Computed values

formula, symmetry, case, functional, remark, result
beta-V2N, P-31m, +0.5% strain applied along the [11-20] axis, PBEsol, -, average volume per atom 10.3 Å³/atom
BaMg2V2O8, R-3, -, r2SCAN, -, net magnetization 0.00 μ_B/atom
Al6Sb5As, Pm, -, PET-OMAD-S (machine-learned potential), -, lowest zone-center optical phonon frequency (negative if imaginary) 45.81 cm⁻¹
Ge3Si5, Cm, "(100) biaxial strain, ε = +1.5%", r2SCAN, -, d_max from Si to its first coordination shell 2.479 Å; relative change in the (100) interplanar spacing -0.791 %
HfCoB, Pmma, -, PBE, -, a-axis length 10.59 Å; b-axis length 3.303 Å; unit-cell parameter c 6.093 Å
Cr4MnFeB4, P4/m, -, SevenNet-l3i5 (machine-learned potential), -, C44 207.2 GPa
CuAu-ordered GaAlN2, P-4m2, +1.5% [110]/[001] shear strain, PBEsol, without LO-TO splitting, highest-frequency Γ mode without LO–TO splitting 688 cm⁻¹
WRu2Co, P4/mmm, -, PBEsol, without LO-TO splitting, highest-frequency Γ mode without LO–TO splitting 216 cm⁻¹
ZrSiGe2, P3m1, -, PBE, -, DOS near E_F (about ±0.2 eV) 0.411 states/eV per atom; mean magnitude of the group velocity on the Fermi surface 2.021 10⁵ m/s
ScInN2, R-3m, "(0001) biaxial strain, ε = +2%", GW (G0W0@PBE), -, "theoretical direct gap E_g,dir 2.925 eV"
wolframite-type ZnWO4, -, "(100) biaxial strain, ε = +1%", PBE, doubtful, orientationally averaged effective hole mass (harmonic average) 1.998 m_0
Li2ZrN2, P-3m1, -, MACE-MPA-0 (machine-learned potential), -, average volume per atom 10.4 Å³/atom